## amorphous HfO2 with 6.7 OH per nm², (3-aminopropyl)triethoxysilane adsorbed, 1.19 nm² cell
transition-state theory on r²SCAN+rVV10 results
remark: not checked against measurements; one patch of a glass that a learned potential made
Arrhenius E_des for intact molecular desorption at 250 °C: 1.95 eV
log10 of the desorption prefactor of the molecularly adsorbed species in s⁻¹ at 250 °C: 21.1
decadic logarithm of the molecular desorption rate constant in s⁻¹ at 150 °C: -2.1
decadic logarithm of the molecular desorption rate constant in s⁻¹ at 250 °C: 2.3
decadic logarithm of the molecular desorption rate constant in s⁻¹ at 350 °C: 5.3
decadic logarithm of the molecular desorption rate constant in s⁻¹ at 450 °C: 7.5

## clean Ru(0001), tetrakis(dimethylamido)hafnium adsorbed on a full inhibitor layer of butylphosphonic acid (bound by BuPO3H2 → PC4H10O3* + ½ H2; 5.7 per nm²), A = 1.57 nm² per cell
transition-state theory on optB88-vdW//r²SCAN+rVV10 results
remark: not checked against measurements; the reference layer relaxed to a lower form; with estimated vibrations
Arrhenius E_des for intact molecular desorption at 250 °C: 0.85 eV
decadic logarithm of the molecular desorption rate constant in s⁻¹ at 150 °C: 9.0
decadic logarithm of the molecular desorption rate constant in s⁻¹ at 250 °C: 10.9
decadic logarithm of the molecular desorption rate constant in s⁻¹ at 350 °C: 12.2

## a-Al2O3 (7.2 OH/nm²), Mo(C6H6)2 adsorbed, A = 1.11 nm² per cell
transition-state theory on r²SCAN+rVV10 results
remark: not checked against measurements; a structure isn't fully relaxed; one patch of a glass that a learned potential made; the slab has a lower form
Arrhenius E_des for intact molecular desorption at 250 °C: 0.79 eV
log10 of the desorption prefactor of the molecularly adsorbed species in s⁻¹ at 250 °C: 16.5
decadic logarithm of the molecular desorption rate constant in s⁻¹ at 150 °C: 7.0
decadic logarithm of the molecular desorption rate constant in s⁻¹ at 250 °C: 8.8
decadic logarithm of the molecular desorption rate constant in s⁻¹ at 350 °C: 10.0
decadic logarithm of the molecular desorption rate constant in s⁻¹ at 450 °C: 10.9

## bare TiN(100), phenol adsorbed, 1.16 nm² cell
transition-state theory on rev-vdW-DF2//r²SCAN+rVV10 results
remark: not checked against measurements
Arrhenius E_des for intact molecular desorption at 250 °C: 0.84 eV
decadic logarithm of the molecular desorption rate constant in s⁻¹ at 150 °C: 7.3
decadic logarithm of the molecular desorption rate constant in s⁻¹ at 250 °C: 9.2
decadic logarithm of the molecular desorption rate constant in s⁻¹ at 350 °C: 10.5
decadic logarithm of the molecular desorption rate constant in s⁻¹ at 450 °C: 11.4

## a-Ta2O5 (4.7 OH/nm²), acetic acid adsorbed, A = 1.27 nm² per cell
transition-state theory on ωB97M-V//r²SCAN+rVV10 results
remark: not checked against measurements; one patch of a glass that a learned potential made; the slab has a lower form
Arrhenius E_des for intact molecular desorption at 250 °C: 1.48 eV
decadic logarithm of the molecular desorption rate constant in s⁻¹ at 150 °C: 0.5
decadic logarithm of the molecular desorption rate constant in s⁻¹ at 250 °C: 3.9
decadic logarithm of the molecular desorption rate constant in s⁻¹ at 350 °C: 6.2
decadic logarithm of the molecular desorption rate constant in s⁻¹ at 450 °C: 7.8

## methylated amorphous SiO2 (a model of SiOCH), with 2.8 Si-CH3 and 1.4 OH per nm², (tert-butylimido)tris(dimethylamido)tantalum adsorbed on a full inhibitor layer of (dimethylamino)trimethylsilane (bound by SiMe3(NMe2) + H* → SiC3H9* + C2H7N; 0.7 per nm²), 1.45 nm² cell
transition-state theory on optB88-vdW//r²SCAN+rVV10 results
remark: not checked against measurements; one patch of a glass that a learned potential made; the slab may have a lower form; with estimated vibrations
Arrhenius E_des for intact molecular desorption at 250 °C: 1.17 eV
decadic logarithm of the molecular desorption rate constant in s⁻¹ at 150 °C: 5.8
decadic logarithm of the molecular desorption rate constant in s⁻¹ at 250 °C: 8.5
decadic logarithm of the molecular desorption rate constant in s⁻¹ at 350 °C: 10.3

## clean Co(0001), MoCl5 adsorbed on a full inhibitor layer of 3-hexyne (bound by hexyne → C6H9* + ½ H2; 3.4 per nm²), A = 1.47 nm² per cell
transition-state theory on r²SCAN+rVV10 results
remark: not checked against measurements; each molecule is taken to wait as the bound ion; the adsorbed precursor is ionized, so this holds only at about one per cell; with estimated vibrations
Arrhenius E_des for intact molecular desorption at 400 °C: 1.67 eV
log10 of the desorption prefactor of the molecularly adsorbed species in s⁻¹ at 400 °C: 16.8
decadic logarithm of the molecular desorption rate constant in s⁻¹ at 250 °C: 0.7
decadic logarithm of the molecular desorption rate constant in s⁻¹ at 400 °C: 4.3
decadic logarithm of the molecular desorption rate constant in s⁻¹ at 550 °C: 6.6

## clean W(110), methoxo(methyl)bis(methylcyclopentadienyl)hafnium adsorbed on a full inhibitor layer of 3-hexyne (bound by hexyne → C6H9* + ½ H2; 3.4 per nm²), less one molecule per cell,, A = 1.48 nm² per cell
transition-state theory on optB88-vdW//r²SCAN+rVV10 results
remark: not checked against measurements; with estimated vibrations
Arrhenius E_des for intact molecular desorption at 250 °C: 1.04 eV
decadic logarithm of the molecular desorption rate constant in s⁻¹ at 150 °C: 6.3
decadic logarithm of the molecular desorption rate constant in s⁻¹ at 250 °C: 8.7
decadic logarithm of the molecular desorption rate constant in s⁻¹ at 350 °C: 10.3

## amorphous Si3N4 with 4.3 NH2 and 4.3 NH per nm², (1-ethyl-1,4-cyclohexadiene)(ethylbenzene)ruthenium adsorbed on a full inhibitor layer of acetylacetone (enol) (bound by Hacac + NH2* → C5H7O2* + NH3; 3.4 per nm²), less one molecule per cell,, 1.16 nm² cell
transition-state theory on HSE06-D3(BJ)//r²SCAN+rVV10 results
remark: not checked against measurements; one patch of a glass that a learned potential made; the slab has a lower form; with estimated vibrations
Arrhenius E_des for intact molecular desorption at 250 °C: 0.73 eV
decadic logarithm of the molecular desorption rate constant in s⁻¹ at 150 °C: 10.4
decadic logarithm of the molecular desorption rate constant in s⁻¹ at 250 °C: 12.1

## clean Mo(110), tris(dimethylamino)(methyl)silane adsorbed, A = 1.12 nm² per cell
transition-state theory on r²SCAN+rVV10 results
Arrhenius E_des for intact molecular desorption at 250 °C: 1.68 eV
log10 of the desorption prefactor of the molecularly adsorbed species in s⁻¹ at 250 °C: 21.7
decadic logarithm of the molecular desorption rate constant in s⁻¹ at 150 °C: 1.7
decadic logarithm of the molecular desorption rate constant in s⁻¹ at 250 °C: 5.5
decadic logarithm of the molecular desorption rate constant in s⁻¹ at 350 °C: 8.1
decadic logarithm of the molecular desorption rate constant in s⁻¹ at 450 °C: 10.0

## native copper oxide modeled as Cu2O(100) with 5.6 bridging OH nm⁻², tricarbonyl(trimethylenemethane)ruthenium adsorbed on a full inhibitor layer of ethanol (bound by EtOH + OH* → C2H5O* + H2O; 5.6 per nm²), less one molecule per cell,, A = 1.43 nm² per cell
transition-state theory on HSE06-D3(BJ)//r²SCAN+rVV10 results
remark: not checked against measurements; with estimated vibrations
Arrhenius E_des for intact molecular desorption at 250 °C: 0.57 eV
decadic logarithm of the molecular desorption rate constant in s⁻¹ at 150 °C: 10.8
decadic logarithm of the molecular desorption rate constant in s⁻¹ at 250 °C: 12.1
decadic logarithm of the molecular desorption rate constant in s⁻¹ at 350 °C: 13.0

## bare Cu(111), phenylphosphonic acid adsorbed, 0.88 nm² cell
transition-state theory on optB88-vdW//r²SCAN+rVV10 results
remark: not checked against measurements
Arrhenius E_des for intact molecular desorption at 250 °C: 1.16 eV
decadic logarithm of the molecular desorption rate constant in s⁻¹ at 150 °C: 4.1
decadic logarithm of the molecular desorption rate constant in s⁻¹ at 250 °C: 6.8
decadic logarithm of the molecular desorption rate constant in s⁻¹ at 350 °C: 8.6
decadic logarithm of the molecular desorption rate constant in s⁻¹ at 450 °C: 9.8